Simulation summary

| crystal | symmetry | method | incompressibility [GPa] |
|---|---|---|---|
| Zr4AgIn | Cmmm | r²SCAN | 93 |
| TiP2S8 | P-4n2 | r²SCAN+rVV10 | 18 |
| Hf3Co4Zn | R-3m | r²SCAN | 159 |
| CrVSe4 | P2/m | r²SCAN+rVV10 | 36 |
| SrAu6Ga | R-3m | r²SCAN | 91 |
| BaAuF4 | I4/mcm | r²SCAN | 57 |
| Ca4Fe9O17 | P1 | r²SCAN+U | 145 |
| CaPd2Zn3 | P6/mmm | r²SCAN | 97 |
| PbMoO3(SeO3) | P-1 | r²SCAN | 49 |
| NbRhPt | Cmcm | r²SCAN | 246 |
| AgCuSn2Te4 | Fmm2 | r²SCAN+rVV10 | 28 |
| LaYNiRh | Amm2 | r²SCAN | 78 |
| Sc2PdCuGa4 | Amm2 | r²SCAN | 113 |
| Ir7Al | Fm-3m | r²SCAN | 344 |
| Hf2NbPd | P4/mmm | r²SCAN | 148 |
| AgCuHgGeTe4 | I-4 | r²SCAN+rVV10 | 50 |
| NH4CH2NS2 | Pca21 | r²SCAN+rVV10 | 16 |
| Ca6Sn2Ge | P-62m | r²SCAN | 38 |
| CdZnO2 | P-4m2 | r²SCAN | 127 |
| Sc4Pt5Ag | P4/mmm | r²SCAN | 155 |
| EuBi2O4Cl | P4/mmm | r²SCAN | 74 |
| SrLa2RhO6 | P21/c | r²SCAN | 138 |
| SrPdAgIn | R3m | r²SCAN | 49 |
| Ba5MgAg2 | I4/mcm | r²SCAN | 16 |
| AgGa5Te8 | C2 | r²SCAN+rVV10 | 36 |
| La2IrPtC | P4/mmm | r²SCAN | 116 |
| Sr2Ru2GeN | Immm | r²SCAN | 93 |
| CrFeP2 | Pmc21 | r²SCAN | 148 |
| BaPdCuAl5 | Imm2 | r²SCAN | 76 |
| Ta4NiAl | P4/mcc | r²SCAN | 204 |
| MnVF5·2H2O | Imma | r²SCAN+U | 57 |
| Sr3Sb4 | Fdd2 | r²SCAN+rVV10 | 34 |